{"compound": "FePt4Zn", "space_group": "P4/mmm", "system": "-1.5% biaxial strain in the (001) plane", "method": "hybrid DFT (HSE06)", "density of states within about 0.2 eV of the Fermi level [states/eV per atom]": 0.343, "spin polarisation near the Fermi level [%]": -21.11, "largest spin moment on one atom [μB]": 3.502}
{"compound": "CaPtGe2", "space_group": "R-3m", "system": "at the lattice parameters of BaPtGe2", "method": "DFT-PBEsol", "density of states within about 0.2 eV of the Fermi level [states/eV per atom]": 0.315, "mean Fermi velocity [10⁵ m/s]": 7.198}
{"compound": "Ta3Bi4", "space_group": "I4/mmm", "system": "at the lattice parameters of Ta3Sb4", "method": "DFT-PBEsol", "density of states within about 0.2 eV of the Fermi level [states/eV per atom]": 0.504}
{"compound": "Hf2TaMn3", "space_group": "R-3m", "method": "vdW-DF-C09", "density of states within about 0.2 eV of the Fermi level [states/eV per atom]": 0.863, "spin polarisation near the Fermi level [%]": 30.46, "largest spin moment on one atom [μB]": 1.096}
{"compound": "RuNiAu5Al", "space_group": "Pmm2", "method": "LAK", "density of states within about 0.2 eV of the Fermi level [states/eV per atom]": 0.790}
{"compound": "Mg2NiAl", "space_group": "P6_3/mmc", "system": "uniaxially strained by +1.5% along [1-100], zero transverse strain", "method": "DFT (LDA)", "density of states within about 0.2 eV of the Fermi level [states/eV per atom]": 0.357}
{"compound": "Ga5As4Sb", "space_group": "R-3m", "method": "hybrid DFT (HSE06)", "remark": "doubtful", "density of states within about 0.2 eV of the Fermi level [states/eV per atom]": 0.404}
{"compound": "W2Mo2CrN5", "space_group": "P3m1", "system": "under uniaxial strain of -0.75% in the [0001] direction", "method": "TPSS", "density of states within about 0.2 eV of the Fermi level [states/eV per atom]": 0.669}
{"compound": "NiPd3InSn", "space_group": "P3m1", "method": "DFT (LDA)", "density of states within about 0.2 eV of the Fermi level [states/eV per atom]": 0.480}
{"compound": "Ru3CoPtNi", "space_group": "P4mm", "system": "at the lattice parameters of Fe3CoPtNi", "method": "DFT (LDA)", "density of states within about 0.2 eV of the Fermi level [states/eV per atom]": 1.266, "spin polarisation near the Fermi level [%]": -6.66, "largest spin moment on one atom [μB]": 0.836}
{"compound": "CeCoNiP2", "space_group": "P4/nmm", "method": "DFT-PBEsol", "remark": "doubtful", "density of states within about 0.2 eV of the Fermi level [states/eV per atom]": 0.616}
{"compound": "HfCr4Al3", "space_group": "P4/mmm", "system": "on the lattice of TaCr4Al3", "method": "rVV10", "density of states within about 0.2 eV of the Fermi level [states/eV per atom]": 0.764, "spin polarisation near the Fermi level [%]": -7.60, "largest spin moment on one atom [μB]": 2.364, "magnetocrystalline anisotropy (positive for an easy axis) [meV/atom]": 0.296, "magnetocrystalline anisotropy per volume (positive for an easy axis) [MJ/m³]": 3.305, "orbital moment of the most magnetic element [μB]": -0.034}
{"compound": "Ti2PdNiSi4", "space_group": "Pm", "system": "under uniaxial strain of -3.6% in the [010] direction", "method": "r²SCAN+rVV10", "density of states within about 0.2 eV of the Fermi level [states/eV per atom]": 0.381, "energy relative to the unstrained cell [meV/atom]": 4.759, "uniaxial stress, positive in tension [GPa]": -1.644}
{"compound": "Ga2Al2N3P", "space_group": "Cm", "system": "+2% uniaxial strain along [001], other dimensions held", "method": "DFT-PBEsol", "density of states within about 0.2 eV of the Fermi level [states/eV per atom]": 0.043, "energy relative to the unstrained cell [meV/atom]": 3.634, "uniaxial stress, positive in tension [GPa]": 4.461}
{"compound": "Cr8Co", "space_group": "I4/mmm", "method": "DFT (r2SCAN)", "density of states within about 0.2 eV of the Fermi level [states/eV per atom]": 0.793, "spin polarisation near the Fermi level [%]": 17.13, "largest spin moment on one atom [μB]": 1.687}
{"compound": "Co2PtNi2Al3", "space_group": "Pmm2", "method": "DFT (r2SCAN)", "density of states within about 0.2 eV of the Fermi level [states/eV per atom]": 0.550}